## ordered MgS0.25Se0.5Te0.25 (P3m1)
DFT-PBEsol results
electron effective mass: 0.21 mₑ

## Co2PtPdSi2 (P-4m2), +1.5% uniaxial strain along [001]
PET-OMAD-S (machine-learned potential) results
strain energy Es: 2.562 meV per atom
axial stress under uniaxial loading (tensile positive): 4.014 GPa